## MoCrAl in I4mm
r²SCAN results
ω_p: 2.45 eV
rms Fermi velocity ⟨v_F²⟩^(1/2): 3.60 ×10⁵ m/s
bulk resistivity × electron mean free path: 31.7 ×10⁻¹⁶ Ω m²
smallest principal plasma frequency: 2.02 eV
largest principal plasma frequency: 2.64 eV
ρ × λ (best axis): 30.2 ×10⁻¹⁶ Ω m²

## Ru₃MnSc₄ in I4/mmm
r²SCAN results
ω_p: 3.98 eV
rms Fermi velocity ⟨v_F²⟩^(1/2): 4.25 ×10⁵ m/s
bulk resistivity × electron mean free path: 14.4 ×10⁻¹⁶ Ω m²
smallest principal plasma frequency: 3.28 eV
largest principal plasma frequency: 4.29 eV
ρ × λ (best axis): 12.4 ×10⁻¹⁶ Ω m²

## C15 Mo₂Zr
r²SCAN results
ω_p: 5.09 eV
rms Fermi velocity ⟨v_F²⟩^(1/2): 6.00 ×10⁵ m/s
bulk resistivity × electron mean free path: 12.0 ×10⁻¹⁶ Ω m²

## MnW₄Nb₅ in P4/mmm
r²SCAN results
ω_p: 6.05 eV
rms Fermi velocity ⟨v_F²⟩^(1/2): 6.08 ×10⁵ m/s
bulk resistivity × electron mean free path: 9.00 ×10⁻¹⁶ Ω m²
smallest principal plasma frequency: 4.92 eV
largest principal plasma frequency: 6.55 eV
ρ × λ (best axis): 7.70 ×10⁻¹⁶ Ω m²

## La8Bi5Se in I-4
r2SCAN+rVV10 results
ω_p: 1.67 eV
rms Fermi velocity ⟨v_F²⟩^(1/2): 1.92 ×10⁵ m/s
bulk resistivity × electron mean free path: 36.2 ×10⁻¹⁶ Ω m²
smallest principal plasma frequency: 1.49 eV
largest principal plasma frequency: 1.75 eV
ρ × λ (best axis): 32.8 ×10⁻¹⁶ Ω m²

## AuV₃C₂ in P6₃/mmc
r²SCAN results
ω_p: 3.74 eV
rms Fermi velocity ⟨v_F²⟩^(1/2): 2.78 ×10⁵ m/s
bulk resistivity × electron mean free path: 10.5 ×10⁻¹⁶ Ω m²
smallest principal plasma frequency: 3.68 eV
largest principal plasma frequency: 3.77 eV
ρ × λ (best axis): 10.4 ×10⁻¹⁶ Ω m²

## GaCu₄Te₅ in R3m
r2SCAN+rVV10 results
ω_p: 3.58 eV
rms Fermi velocity ⟨v_F²⟩^(1/2): 4.70 ×10⁵ m/s
bulk resistivity × electron mean free path: 19.1 ×10⁻¹⁶ Ω m²
smallest principal plasma frequency: 1.93 eV
largest principal plasma frequency: 4.17 eV
ρ × λ (best axis): 14.4 ×10⁻¹⁶ Ω m²

## Zn₁₁RuLa in C2/m
r²SCAN results
ω_p: 3.94 eV
rms Fermi velocity ⟨v_F²⟩^(1/2): 5.18 ×10⁵ m/s
bulk resistivity × electron mean free path: 17.8 ×10⁻¹⁶ Ω m²
smallest principal plasma frequency: 3.15 eV
largest principal plasma frequency: 4.53 eV
ρ × λ (best axis): 14.6 ×10⁻¹⁶ Ω m²

## InY₃S in Cmcm
r2SCAN+rVV10 results
ω_p: 2.67 eV
rms Fermi velocity ⟨v_F²⟩^(1/2): 3.76 ×10⁵ m/s
bulk resistivity × electron mean free path: 28.3 ×10⁻¹⁶ Ω m²
smallest principal plasma frequency: 0.91 eV
largest principal plasma frequency: 4.13 eV
ρ × λ (best axis): 12.8 ×10⁻¹⁶ Ω m²

## SrIrGa2 in Pmmn
r²SCAN results
ω_p: 3.33 eV
rms Fermi velocity ⟨v_F²⟩^(1/2): 4.32 ×10⁵ m/s
bulk resistivity × electron mean free path: 20.9 ×10⁻¹⁶ Ω m²
smallest principal plasma frequency: 1.66 eV
largest principal plasma frequency: 4.30 eV
ρ × λ (best axis): 13.1 ×10⁻¹⁶ Ω m²

## Rh₂VTa in P4/mmm
r²SCAN results
ω_p: 4.72 eV
rms Fermi velocity ⟨v_F²⟩^(1/2): 4.31 ×10⁵ m/s
bulk resistivity × electron mean free path: 10.3 ×10⁻¹⁶ Ω m²
smallest principal plasma frequency: 4.09 eV
largest principal plasma frequency: 5.00 eV
ρ × λ (best axis): 9.32 ×10⁻¹⁶ Ω m²

## Al₂ZnNb in P4/mmm
r²SCAN results
ω_p: 5.76 eV
rms Fermi velocity ⟨v_F²⟩^(1/2): 7.36 ×10⁵ m/s
bulk resistivity × electron mean free path: 11.6 ×10⁻¹⁶ Ω m²
smallest principal plasma frequency: 5.60 eV
largest principal plasma frequency: 6.08 eV
ρ × λ (best axis): 11.5 ×10⁻¹⁶ Ω m²

## IrRhMg₄Ge₂ in P6̄m2
r²SCAN results
ω_p: 5.08 eV
rms Fermi velocity ⟨v_F²⟩^(1/2): 8.34 ×10⁵ m/s
bulk resistivity × electron mean free path: 17.2 ×10⁻¹⁶ Ω m²
smallest principal plasma frequency: 1.39 eV
largest principal plasma frequency: 6.15 eV
ρ × λ (best axis): 12.1 ×10⁻¹⁶ Ω m²

## Ni₃Ce₇ in P6₃mc
r²SCAN results
ω_p: 1.07 eV
rms Fermi velocity ⟨v_F²⟩^(1/2): 0.75 ×10⁵ m/s
bulk resistivity × electron mean free path: 35.5 ×10⁻¹⁶ Ω m²
smallest principal plasma frequency: 1.01 eV
largest principal plasma frequency: 1.19 eV
ρ × λ (best axis): 30.9 ×10⁻¹⁶ Ω m²

## ordered Hf₀.₅Ti₀.₅AgGe₂ in P4mm
r²SCAN results
ω_p: 3.99 eV
rms Fermi velocity ⟨v_F²⟩^(1/2): 5.04 ×10⁵ m/s
bulk resistivity × electron mean free path: 16.8 ×10⁻¹⁶ Ω m²
smallest principal plasma frequency: 3.42 eV
largest principal plasma frequency: 4.24 eV
ρ × λ (best axis): 15.4 ×10⁻¹⁶ Ω m²

## ZnIr₂Ta in I4/mmm
r²SCAN results
ω_p: 5.61 eV
rms Fermi velocity ⟨v_F²⟩^(1/2): 8.37 ×10⁵ m/s
bulk resistivity × electron mean free path: 13.2 ×10⁻¹⁶ Ω m²
smallest principal plasma frequency: 2.99 eV
largest principal plasma frequency: 8.75 eV
ρ × λ (best axis): 5.56 ×10⁻¹⁶ Ω m²